DFT results

Calculations on monoclinic Y₃RhAg intermetallic (C2/m) with DFT (r2SCAN) yield an enthalpy of formation of -0.47 eV per atom.
With DFT (r2SCAN), we obtain for monoclinic Ni₂Pd₄Cu₃ intermetallic (C2/m) an enthalpy of formation of -0.01 eV per atom.
Calculations on rhombohedral potassium copper fluoride KCuF₆ (R3̄m) with DFT (r2SCAN) yield an enthalpy of formation of -1.62 eV per atom.
With r2SCAN+rVV10, we obtain for monoclinic silver bromide Ag₅Br₈ (C2/m) an enthalpy of formation of -0.34 eV per atom.
Calculations on orthorhombic yttrium scandium oxide YSc₂O₄ (Cmcm) with DFT (r2SCAN) yield an enthalpy of formation of -3.65 eV per atom.
With r2SCAN+rVV10, we obtain for tetragonal potassium scandium bismuth oxide K₂Sc₂Bi₂O (I4/mmm) an enthalpy of formation of -1.44 eV per atom.
Calculations on Ba2CaCuFe2F14 (C2/c) with r2SCAN+U yield an enthalpy of formation of -3.28 eV per atom.
With DFT (r2SCAN), we obtain for monoclinic Cs₂WO₄ (caesium tungstate) (C2/m) an enthalpy of formation of -2.38 eV per atom.
Calculations on tetragonal Sc₂AuZn₂ intermetallic (I4mm) with DFT (r2SCAN) yield an enthalpy of formation of -0.54 eV per atom.
With DFT (r2SCAN), we obtain for Y2MgRh2 (C2/c) an enthalpy of formation of -0.71 eV per atom.
With r2SCAN+rVV10, we obtain for rhombohedral sodium magnesium indium chloride Na₃MgIn₃Cl₈ (R3̄m) an enthalpy of formation of -1.66 eV per atom.
With r2SCAN+U, we obtain for monoclinic lutetium vanadium fluoride LuVF₇ (P2₁/m) an enthalpy of formation of -3.63 eV per atom.
Calculations on CsRb3P2O7 (C2/m) with DFT (r2SCAN) yield an enthalpy of formation of -2.40 eV per atom.
Calculations on Ca3Sb4 (Fdd2) with r2SCAN+rVV10 yield an enthalpy of formation of -0.91 eV per atom.
Calculations on trigonal Sr₃ZnSb₂O₉ (P3̄m1) with DFT (r2SCAN) yield an enthalpy of formation of -2.32 eV per atom.
Calculations on orthorhombic vanadium tungsten boride VWB₂ (Pmc2₁) with DFT (r2SCAN) yield an enthalpy of formation of -0.69 eV per atom.
Calculations on monoclinic cesium rhenium oxide Cs₅ReO₆ (C2/m) with DFT (r2SCAN) yield an enthalpy of formation of -1.77 eV per atom.
With r2SCAN+rVV10, we obtain for triclinic CdInGaTeSe₃ (P1) an enthalpy of formation of -0.65 eV per atom.
Calculations on triclinic C₁₃H₈BrClFNO (P1̄) with r2SCAN+rVV10 yield an enthalpy of formation of -0.14 eV per atom.
With DFT (r2SCAN), we obtain for Sc2PdGe3 (Cm) an enthalpy of formation of -0.68 eV per atom.
With r2SCAN+rVV10, we obtain for TiSbSe3 (Pnma) an enthalpy of formation of -0.83 eV per atom.
With DFT (r2SCAN), we obtain for monoclinic Ca₃Au₂Sn₂ intermetallic (C2/m) an enthalpy of formation of -0.77 eV per atom.
With DFT (r2SCAN), we obtain for orthorhombic scandium manganese carbide Sc₅Mn₂C₇ (Cmmm) an enthalpy of formation of -0.51 eV per atom.
With r2SCAN+rVV10, we obtain for trigonal Cs₃Sb₂Br₉ (caesium antimony bromide) (P3̄m1) an enthalpy of formation of -1.35 eV per atom.
Calculations on Na2TlCrF8 (Cmmm) with r2SCAN+U yield an enthalpy of formation of -2.71 eV per atom.
Calculations on La3Ru8P8 (P4/mmm) with DFT (r2SCAN) yield an enthalpy of formation of -1.01 eV per atom.
Calculations on orthorhombic titanium ruthenium antimonide Ti₅Ru₆Sb (Immm) with DFT (r2SCAN) yield an enthalpy of formation of -0.74 eV per atom.
With r2SCAN+U, we obtain for trigonal FeSnSbO₆ (P3̄1c) an enthalpy of formation of -1.67 eV per atom.
Calculations on cubic UNi₂Sn intermetallic (Fm3̄m) with DFT (r2SCAN) yield an enthalpy of formation of -0.26 eV per atom.
Calculations on Eu2BrClF2 (P4mm) with DFT (r2SCAN) yield an enthalpy of formation of -3.39 eV per atom.
With DFT (r2SCAN), we obtain for hexagonal scandium cobalt germanide ScCo₃Ge₂ (P6/mmm) an enthalpy of formation of -0.29 eV per atom.
With DFT (r2SCAN), we obtain for tetragonal BaScMgSn₂ intermetallic (I4̄m2) an enthalpy of formation of -0.65 eV per atom.